Simulation summary

stannite CuZn2InS4 (I-42m) by Boltzmann equation in r2SCAN+rVV10 → relative coherence contribution to the lattice thermal conductivity at 300 K (BTE, r2SCAN) 1.40 %, ratio of largest to smallest principal lattice thermal conductivity at 300 K from the phonon Boltzmann equation at the r²SCAN level 1.03, lowest directional κL at 300 K (r2SCAN, phonon BTE) 13.98 W/(m·K), mode-averaged phonon linewidth normalized by frequency at 300 K in r2SCAN with van der Waals corrections 1.3 %, mean κ_lat at T = 300 K obtained by solving the phonon Boltzmann equation with r2SCAN force constants 14.24 W/(m·K)
GaMg2AgTe4 (I-42m, #121) by AMSET without the carriers' screening of phonons (r2SCAN's bands fitted to HSE06's, with spin-orbit coupling) → hole mobility at 600 K (AMSET) 17 cm²/(V s), AMSET power factor S²σ at optimal hole doping at 600 K 10.6 μW/(cm K²), S (AMSET, p = 10¹⁹ cm⁻³, T = 600 K) 404 μV K⁻¹, figure of merit zT at 600 K and optimal hole doping, using an assumed value of κl 0.46, hole mobility μh at 600 K along the second-highest-mobility axis (AMSET) 17 cm²/(V s), inverse hole lifetime due to polar phonons in the impurity-free crystal at 600 K 125.6 per ps
ZnSr2SbP (Cmc2_1, #36) by r2SCAN+rVV10 → elastic shear modulus 29 GPa, Young's modulus 72 GPa
MgLi2Si (P-43m, #215) by Boltzmann equation in r2SCAN → relative coherence contribution to the lattice thermal conductivity at 300 K (BTE, r2SCAN) 21.95 %, ratio of largest to smallest principal lattice thermal conductivity at 300 K from the phonon Boltzmann equation at the r²SCAN level 1.00, lowest directional κL at 300 K (r2SCAN, phonon BTE) 3.50 W/(m·K), average frequency-normalised phonon broadening at 300 K at the r2SCAN level 4.1 %, mean κ_lat at T = 300 K obtained by solving the phonon Boltzmann equation with r2SCAN force constants 3.50 W/(m·K)